Computed values

Crystal; Space group; Case; Functional; Remark; Result
La3SO3; No. 148; neutral Cu interstitial defect, 28-site supercell, all Δμ = 0 relative to the elemental phases; GGA-PBEsol; -; E_form 0.85 eV
Hf4Co7Ge3Si3; No. 160; neutral Hf vacancy defect (12-fold site), 34-site supercell; TASK; -; electronic density of states near the Fermi level (within about 0.4 eV) 0.395 states/eV per atom
AuCuSn2; P-1; As substituting for Sn (site 3 of 3), 1 in 12; vdW-DF-cx; doubtful: it includes the strain energy of another functional's geometry; substitution energy 0.52 eV
Sc7NiI12; R-3; neutral I-on-Sc antisite (6-fold site), 40-atom cell, from the pure elements; GGA-PBEsol; -; E_form 1.98 eV